Simulation summary

We ran DFT-r2SCAN on potassium scandium diphosphate (R3m) and found that its bulk modulus under hydrostatic pressure is 112 GPa and its ω_max(Γ) without LO-TO splitting is 1129 1/cm.
We ran r2SCAN+rVV10, under hydrostatic pressure on Cs3Pb2I2Br5 (I4/mmm) and found that its bulk modulus under hydrostatic pressure is 17 GPa.
When the sodium bismuth indium oxide NaBi2InO6 (P3) is calculated with r2SCAN, under hydrostatic pressure, the bulk modulus under hydrostatic pressure is 102 GPa.